Computed values

amorphous InGaZnO4 (cooled at 270 K/ps), Zn atom (neighbours O at 1.89, 1.90, 2.02 and 2.10 Å; nearest metal Ga at 2.73 Å; 2.56 Å from the defect) at interstitial H (charge +1; as a hydroxyl; nearest metals Ga at 2.4 Å, Zn at 2.4 Å, Zn at 2.6 Å, Zn at 2.9 Å and Zn at 3.2 Å) by r2SCAN ΔSCF (remark: not checked against measurements; a learned potential made the glass; without the cell's charged background, about 0.2 eV higher per unit of positive charge) → Zn 2p binding energy relative to the average for zinc in the defect-free film 0.24 eV